Formula	Case	Functional	Remark	Core-level In 3d binding-energy shift (relative to its element's mean in the defect-free film) [eV]
low-density a-InGaZnO4 model with ρ = 4.75 g·cm⁻³	In atom (with a share of the trapped electrons; neighbours O at 2.15, 2.19 and 2.33 Å; nearest metal In at 2.87 Å; 2.96 Å from the defect) at an O vacancy holding one H (charge -1; as H on metal; the missing O was bonded to 2 In, 1 Ga and 1 Zn; nearest metals Ga at 1.7 Å, Zn at 2.6 Å, In at 2.6 Å, In at 3.0 Å and Zn at 3.4 Å)	LAK ΔSCF on r²SCAN geometries	not checked against measurements; a learned potential made the glass; it may ionize in a larger cell; metals trap two of the electrons, and in HSE06 such forms are almost never as stable as charge +1; includes a lasting rearrangement of the glass; without the cell's charged background, about 0.2 eV higher per unit of positive charge	-0.68